Q: What does PW91 give for BiIn3O6 in R3 (+2.4% biaxial strain in the (11-20) plane) (remark: doubtful)?
A: The mh* (harmonic average over directions) is 2.482 m₀.

Q: What does PBEsol give for GaInMgO4 in R3m (remark: doubtful)?
A: The mh* (harmonic average over directions) is 2.872 m₀.